ordered CaBiO₂I₀.₂₅Br₀.₇₅ [Cm] by r²SCAN50 (remark: doubtful: it includes the strain energy of another functional's geometry) -> CaBiO₂I–CaBiO₂Br mixing energy (Cmcm endmembers as reference) 3.636 meV atom⁻¹